formula & space group & functional & m*_h,∥c [m_0] & hole effective mass perpendicular to the bc plane [m_0] & hole effective mass along the b axis [m_0] \\
\hline
CaMoSiO5 & C2/c & r2SCAN+U & 0.42 & 36 & 38 \\